| Compound | Symmetry | Functional | Result |
|---|---|---|---|
| BiCdInS<sub>4</sub> | Imma | r2SCAN+rVV10 | V/N 24.8 A^3/atom |
| Sc<sub>11</sub>Rh<sub>4</sub>Al<sub>9</sub> | Cmmm | r2SCAN meta-GGA | worst-axis resistivity scaling figure of merit ρ<sub>0</sub> × λ 60.9 ×10⁻¹⁶ Ω m² |
| La<sub>4</sub>Rh<sub>2</sub>Ir | Fdd2 | r2SCAN meta-GGA | electronic density of states N(E<sub>F</sub>) with SO coupling 0.61 per eV per atom; cohesive energy including spin-orbit coupling 5.31 eV atom⁻¹ |
| NaSrRhH<sub>6</sub> | F-43m | r2SCAN meta-GGA | B/G ratio 1.58; longitudinal speed of sound 4.55 km s⁻¹; shear-wave speed c<sub>s</sub> 2.67 km s⁻¹; v<sub>m</sub> 2.96 km s⁻¹; Debye temperature (Θ<sub>D</sub>) 391 K; theoretical minimum κ<sub>L</sub> 1.1 W/m·K |